compound; symmetry; system; functional; remark; result
gaseous CClBrI; -; name: bromochloroiodomethyl radical; ωB97X-D3(BJ); -; "harmonic frequency 1 of 6 (lowest to highest) 149 cm-1; harmonic frequency 2 of 6 (lowest to highest) 193 cm-1; harmonic frequency 3 of 6 (lowest to highest) 206 cm-1; harmonic frequency 4 of 6 (lowest to highest) 346 cm-1; harmonic frequency 5 of 6 (lowest to highest) 825 cm-1; harmonic frequency 6 of 6 (lowest to highest) 913 cm-1"
beta-Si3N4; P63/m; substitutional B impurity at the Si site, charge 0, Cs symmetry, local vibrational mode: the highest of 2, in a phonon gap; r²SCAN; its lab check passed, but had no case like this; "harmonic vibrational frequency 825 cm-1; harmonic wavenumber for a supercell of 84 lattice sites with single-k-point sampling 822 cm-1; harmonic vibrational frequency with the defect's ¹¹B replaced by ¹⁰B 832 cm-1"
monoclinic HfO2; -; N at an interstitial site, charge +3, C1 symmetry, local vibrational mode: the 3rd highest of 3; r²SCAN; its lab check passed, but had no case like this; "harmonic vibrational frequency 882 cm-1; harmonic vibrational frequency with the defect's ¹⁴N replaced by ¹⁵N 879 cm-1"
gaseous Si(O)HBr; -; name: bromohydridooxosilicon; ωB97X-D3(BJ); -; "harmonic frequency 1 of 6 (lowest to highest) 252 cm-1; harmonic frequency 2 of 6 (lowest to highest) 466 cm-1; harmonic frequency 3 of 6 (lowest to highest) 545 cm-1; harmonic frequency 4 of 6 (lowest to highest) 845 cm-1; harmonic frequency 5 of 6 (lowest to highest) 1278 cm-1; harmonic frequency 6 of 6 (lowest to highest) 2307 cm-1"
AlN(10-10), with one NH2 on each top Al and one H on each top N; -; band of the N-H stretch of hydrogen-bonded NH bonded to three Al (one mode per cell) at the reacting site after the step N-H* + HfCl4 → N-HfCl3* + HCl, 0.9 nm² cell; rev-vdW-DF2; the product may have lower forms; harmonic frequency 2993 cm-1
α-cristobalite SiO2(101) surface with 4.9 single silanol groups per nm²; -; gain peak (mostly the bend of OH bonded to Si) in the infrared difference spectrum (after less before, reacting groups only, field normal to the surface, 20 cm-1 line width) of the step O-H* + SiMe2(NMe2)2 → O-SiMe(NMe2)2* + CH4, 1.6 nm² per periodic cell; r2SCAN+rVV10; "such values missed their lab check in r2SCAN+rVV10; the product may have lower forms"; harmonic frequency 1229 cm-1
Si(001)-(2×1) surface terminated with hydrogen except at the reaction site; -; "band of the Si-Cl stretch of Cl bonded to Si (mixed with the motion of the slab's own bonds; one mode per cell) at the reacting site before the step Cl* + H* → HCl(g) (with both atoms from the first of two neighbouring top atoms that aren't dimerised (SiH-Cl and GeH-H); each site atom also has an outer H), 2.4 nm² per periodic cell"; GGA-PBEsol; -; harmonic frequency 521 cm-1
gaseous WO(OH)⁻; -; triplet, anion of: hydroxooxotungsten; ωB97X-D3(BJ); a ground state's spin is unsure; "harmonic frequency 1 of 6 (lowest to highest) 116 cm-1; harmonic frequency 2 of 6 (lowest to highest) 291 cm-1; harmonic frequency 3 of 6 (lowest to highest) 413 cm-1; harmonic frequency 4 of 6 (lowest to highest) 611 cm-1; harmonic frequency 5 of 6 (lowest to highest) 975 cm-1; harmonic frequency 6 of 6 (lowest to highest) 3979 cm-1"
beta-Ga2O3; -; complex formed by a substitutional Ge impurity at the Ga site and H at an interstitial site, charge 0, at a 4-fold site of Ga, C1 symmetry, local vibrational mode: the highest of 3, mainly a stretch of Ge-H; HSE06 at r2SCAN's lattice; -; harmonic vibrational frequency 2000 cm-1
4H-SiC; -; complex formed by C on the Si site and O at an interstitial site, 4H polytype, charge 0, C1 symmetry, local vibrational mode: the 3rd highest of 6, mostly of atoms other than the defect's O and C, in a phonon gap; RPBE at r2SCAN's lattice; its lab check passed, but had no case like this; harmonic vibrational frequency 695 cm-1
InGaZnO4; P2/m; Al on Zn's site next to interstitial O, Ga and Zn ordered in rows, charge -1, C1 symmetry, local vibrational mode: the highest of 5 found about its light atoms; RPBE at r2SCAN's lattice; "its lab check passed, but had no case like this; further local modes may be missing"; harmonic wavenumber for a supercell of 84 lattice sites with single-k-point sampling 919 cm-1
gaseous CoHF2⁺; -; quartet, rearranged, cation of: difluorohydridocobalt; ωB97X-D3(BJ); -; "harmonic frequency 1 of 6 (lowest to highest) 76 cm-1; harmonic frequency 2 of 6 (lowest to highest) 109 cm-1; harmonic frequency 3 of 6 (lowest to highest) 345 cm-1; harmonic frequency 4 of 6 (lowest to highest) 406 cm-1; harmonic frequency 5 of 6 (lowest to highest) 773 cm-1; harmonic frequency 6 of 6 (lowest to highest) 3861 cm-1"
α-GaN; -; complex formed by a substitutional Fe impurity at the Ga site and interstitial N, charge -1, Cs symmetry, local vibrational mode: the 2nd highest of 3; PBEsol at r2SCAN's lattice; may lie within the host's longitudinal optical band; harmonic vibrational frequency 745 cm-1
Ge(100)-(2×1), with one OH and one H on each dimer, and every OH on the same side of the row; -; band of the symmetric C-H stretch of CH3 bonded to N (6 modes per cell) at the reacting site after the step O-H* + Hf(NMe2)4 → O-Hf(NMe2)3* + HNMe2, 1.3 nm² cell; GGA-PBEsol; the product may have lower forms; intensity-weighted mean harmonic frequency 2864 cm-1
bixbyite In2O3; Ia-3; complex formed by a substitutional C impurity at the O site and a substitutional C impurity at the O site, charge +4, C1 symmetry, local vibrational mode: the highest of 6 found about its light atoms, shared by the defect's C and C; RPBE at r2SCAN's lattice; "its lab check passed, but had no case like this; further local modes may be missing"; harmonic vibrational frequency 1387 cm-1